DFT results

Compound & Symmetry & System & Theory & Remark & Result \\
\hline
Cr$_5$NiTe$_8$ & #10 & (001) biaxial strain, ε = -1% & MACE-MPA-0 (machine-learned potential) & - & strain energy per atom 1.216 meV atom⁻¹; mean in-plane stress (negative in compression) -0.818 GPa \\
GeSb$_6$S$_{10}$ & #166 & (0001)-plane biaxial strain: +3%, cell clamped out of plane & r2SCAN+rVV10 & - & strain energy per atom 16.67 meV atom⁻¹; mean in-plane stress (negative in compression) 3.606 GPa \\
ordered Sn$_{0.75}$Ge$_{0.25}$O$_2$ & #71 & (001) biaxial strain, ε = -2.4% & r2SCAN & doubtful: two programs disagree under PBEsol & strain energy per atom 27.54 meV atom⁻¹ \\
Mg2Cd3ZnO6 & P2/m & -1% uniaxial strain along [010] & r2SCAN & - & strain energy per atom 0.730 meV atom⁻¹; σ (uniaxial, tension positive) -1.824 GPa \\
ordered Ti$_2$Ru$_3$BiSb$_{0.5}$As$_{0.5}$ & #8 & (001) biaxial strain, ε = -1% & PET-MAD-S 1.6 (machine-learned potential) & - & strain energy per atom 3.182 meV atom⁻¹; mean in-plane stress (negative in compression) -3.033 GPa \\
davemaoite (calcium metasilicate) & #221 & (001) biaxial strain, ε = -1.5% & SevenNet-0 (machine-learned potential) & - & strain energy per atom 4.194 meV atom⁻¹; mean in-plane stress (negative in compression) -4.838 GPa \\
ordered Ga$_{0.2}$Al$_{0.8}$N & #87 & -1.5% strain applied along the [100] axis & PET-MAD-S 1.6 (machine-learned potential) & - & strain energy per atom 2.120 meV atom⁻¹; σ (uniaxial, tension positive) -5.460 GPa \\
V$_3$Ru$_2$ & #123 & (110)-plane biaxial strain: +2%, cell clamped out of plane & r2SCAN & doubtful & strain energy per atom 18.13 meV atom⁻¹ \\
orthorhombic nickel germanide & #62 & [100], [001] shear strain component = +1.2% & PET-OMAD-S (machine-learned potential) & - & strain energy per atom 0.584 meV atom⁻¹; τ$_{shear}$ 1.165 GPa \\
Hg4ZnSeTe4 & I-4m2 & +2% biaxial strain in the (001) plane & PET-OMAD-S (machine-learned potential) & - & strain energy per atom 2.935 meV atom⁻¹; mean in-plane stress (negative in compression) 0.713 GPa \\
SnPt$_2$S$_4$Se$_2$ & #156 & (0001) biaxial strain, ε = -0.75% & PET-MAD-S 1.6+D3(BJ) (machine-learned potential) & - & strain energy per atom 1.342 meV atom⁻¹; mean in-plane stress (negative in compression) -1.358 GPa \\
ordered W$_{0.75}$Mo$_{0.25}$O$_3$ & #25 & (010)-plane biaxial strain: +1%, cell clamped out of plane & PBEsol & - & strain energy per atom 2.603 meV atom⁻¹; mean in-plane stress (negative in compression) 3.356 GPa \\